| Formula | Space group | Functional | Remark | Photon energy at which the absorption coefficient reaches 1 μm⁻¹ [eV] |
|---|---|---|---|---|
| GeAsSe | Cmc21 | an independent-particle absorption spectrum (r²SCAN+D4, shifted to HSE06's gap) | by direct transitions alone, 0.31 eV above the indirect gap | 1.91 |